{"compound": "orthorhombic Al2B3In3P8", "space_group": "P222, orthorhombic", "system": "(010) plane strained biaxially by -1%", "method": "HSE", "computed smallest direct gap [eV]": 1.142}
{"compound": "tetragonal AgCSc2Sn", "space_group": "P4/mmm, tetragonal", "method": "MACE-MPA-0 (machine-learned potential)", "elastic constant C44 [GPa]": 60.94, "Poisson's ratio (Hill average)": 0.230, "longitudinal speed of sound in a polycrystal [km/s]": 5.547, "transverse speed of sound in a polycrystal [km/s]": 3.284, "elastic Debye temperature [K]": 413.4}
{"compound": "VSn2PtS8", "space_group": "P2/m", "method": "r2SCAN+rVV10", "energy of formation [eV per atom]": -0.62}
{"compound": "monoclinic C4VW2Zr", "space_group": "C2/m, monoclinic", "method": "r²SCAN", "remark": "doubtful: the cells may differ in a second way, such as a distortion that only some of them made, so their differences needn't come from the stated change", "energy of formation [eV per atom]": -0.34}
{"compound": "tetragonal Hf2OZr2", "space_group": "P4/mmm, tetragonal", "method": "GGA-PBEsol", "elastic constant C33 [GPa]": 220.3, "elastic constant C44 [GPa]": 88.33, "Poisson's ratio (Hill average)": 0.276, "longitudinal speed of sound in a polycrystal [km/s]": 4.856, "transverse speed of sound in a polycrystal [km/s]": 2.699, "elastic Debye temperature [K]": 342.2}
{"compound": "wurtzite InSb", "system": "+1.2% strain applied along the [0001] axis", "method": "r²SCAN", "remark": "doubtful: the gap is so narrow that the bands may be crossed or inverted", "computed smallest direct gap [eV]": 0.034, "experiment": "unstrained InSb (sphalerite, F-43m): band gap 0.17 eV (300 K, direct)"}
{"compound": "monoclinic ordered As2Te1.5S1.5", "space_group": "Cm, monoclinic", "system": "(001) plane strained biaxially by -1.2%", "method": "r2SCAN+D4", "remark": "doubtful", "hole mass (harmonic mean over directions) [m_e]": 0.593}
{"compound": "monoclinic C18H8N4O2", "space_group": "C2/m, monoclinic", "system": "P = 4 GPa", "method": "optB86b-vdW", "remark": "doubtful", "mean electron mass [electron masses]": 1.23}
{"compound": "cubic ordered ZrRhSb0.75As0.25", "space_group": "P-43m, cubic", "method": "SevenNet-l3i5 (machine-learned potential)", "longitudinal speed of sound in a polycrystal [km/s]": 4.906, "transverse speed of sound in a polycrystal [km/s]": 2.288, "elastic Debye temperature [K]": 278.5}
{"compound": "C6H2F4O2", "space_group": "P21/c", "system": "+2% biaxial strain in the (010) plane", "method": "HSE06+D3(BJ)", "remark": "without LO-TO splitting", "top optical phonon [cm⁻¹]": 3531}
{"compound": "NiAs-type TeTi", "space_group": "P63/mmc, hexagonal", "method": "PET-OMat-S (machine-learned potential)", "energy of formation [eV per atom]": -0.60}
{"compound": "monoclinic MoPdSe4", "space_group": "P21/c, monoclinic", "method": "LAK", "remark": "doubtful: it includes the strain energy of another functional's geometry", "energy of formation [eV per atom]": -0.19}
{"compound": "rhombohedral CaO8Rb2Se2", "space_group": "R-3m, rhombohedral", "system": "(0001) plane strained biaxially by -1.5%", "method": "r²SCAN", "remark": "doubtful", "hole mass (harmonic mean over directions) [m_e]": 3.682}
{"compound": "tetragonal AgPd2Sc3", "space_group": "P4/mmm, tetragonal", "method": "mBEEF", "energy of formation [eV per atom]": -0.81}
{"compound": "trigonal HgPbSe3Zn", "space_group": "P3m1, trigonal", "method": "HSE", "density [g/cm³]": 6.490, "mean distance to the nearest neighbour [Å]": 2.640, "lattice constant a [Å]": 4.258, "lattice constant c [Å]": 11.57, "mean distance from the Hg site to its 4 nearest neighbours [Å]": 2.648}
{"compound": "A15 Cr3Ir", "method": "GGA-PBEsol", "density of states within about 0.2 eV of the Fermi level [states/eV per atom]": 1.464}
{"compound": "Cs4In4As3P", "space_group": "P1", "method": "r2SCAN+SOC", "remark": "doubtful", "mean electron mass [electron masses]": 0.30}
{"compound": "tetragonal AlCd2CuTe4", "space_group": "I-42m, tetragonal", "method": "LDA", "volume [Å³ per atom]": 29.5}
{"compound": "trigonal CaCu2Ge2Sc", "space_group": "P-3m1, trigonal", "method": "MACE-MPA-0 (machine-learned potential)", "lowest optical phonon at the zone centre (negative if imaginary) [cm⁻¹]": 57.07}
{"compound": "tetragonal AuHf2Ni2", "space_group": "P4/mbm, tetragonal", "system": "-3% equibiaxial strain in (100), other strain components zero", "method": "HSE", "density of states within about 0.2 eV of the Fermi level [states/eV per atom]": 0.309, "energy relative to the unstrained cell [meV/atom]": 39.02, "mean in-plane stress, positive in tension [GPa]": -14.12}
{"compound": "hexagonal AsC2Mn4Ni", "space_group": "P-6m2, hexagonal", "method": "HSE", "net moment [μB per atom]": 1.77}
{"compound": "tetragonal Hf2NbO8Sc", "space_group": "I-4m2, tetragonal", "method": "MACE-MPA-0+D3(BJ) (machine-learned potential)", "energy of formation [eV per atom]": -3.21}
{"compound": "orthorhombic Ag2BiCl4S2Sb", "space_group": "Amm2, orthorhombic", "method": "HSE06+D3", "onset of strong absorption (10 per μm) [eV]": 3.372, "reflectance at 589 nm [%]": 19.55, "refractive index at 589 nm": 2.585, "extinction coefficient at 589 nm": 0.014, "refractive index at 193 nm": 1.859, "extinction coefficient at 193 nm": 1.718}
{"compound": "tetragonal Pt2Si3Zr", "space_group": "I4/mmm, tetragonal", "method": "MACE-MPA-0 (machine-learned potential)", "energy of formation [eV per atom]": -0.73}
{"compound": "monoclinic AgBrGa2S3", "space_group": "Cm, monoclinic", "method": "r²SCAN", "elastic Debye temperature [K]": 231.8}
{"compound": "Sr3As2O8", "space_group": "R-3m", "method": "r²SCAN", "volume [Å³ per atom]": 14.0}
{"compound": "orthorhombic CuGeP2", "space_group": "Ama2, orthorhombic", "method": "r²SCAN", "density [g/cm³]": 4.436, "mean distance to the nearest neighbour [Å]": 2.262, "lattice constant a [Å]": 7.450, "lattice constant b [Å]": 7.586, "lattice constant c [Å]": 10.50}
{"compound": "monoclinic Ag2F8IrSr", "space_group": "P2/m, monoclinic", "method": "optPBE-vdW", "density of states within about 0.4 eV of the Fermi level [states/eV per atom]": 0.513, "spin polarisation near the Fermi level [%]": -25.66, "largest spin moment on one atom [μB]": 0.522}
{"compound": "trigonal GeHgTe", "space_group": "P3m1, trigonal", "method": "rVV10", "lowest optical phonon at the zone centre (negative if imaginary) [cm⁻¹]": 53.26}
{"compound": "triclinic C4H20Cl6Ir2O6", "space_group": "P-1, triclinic", "system": "+1.6% equibiaxial strain in (001), other strain components zero", "method": "r2SCAN+D3(BJ)-ATM", "remark": "doubtful", "mean electron mass [electron masses]": 4.14}
{"compound": "orthorhombic AuCuZn2", "space_group": "Pmmn, orthorhombic", "system": "-2.4% equibiaxial strain in (001), other strain components zero", "method": "GGA-PBEsol", "density of states within about 0.2 eV of the Fermi level [states/eV per atom]": 0.285, "energy relative to the unstrained cell [meV/atom]": 15.61, "mean in-plane stress, positive in tension [GPa]": -7.817}
{"compound": "LiAs3O8", "space_group": "C2/m", "system": "-1.5% biaxial strain in the (001) plane", "method": "GGA-PBEsol", "volume [Å³ per atom]": 11.8}